DFT results

Task: estimate the r2SCAN+rVV10 result for P63/mmc Zr(10-10) on P63/mcm Ti5Si3(10-10), fit 3.
Answer: work of separation (WoS) 3.73 J m-2, shortest interfacial contact distance 2.57 Å and work function of the film minus that of the substrate 0.124 eV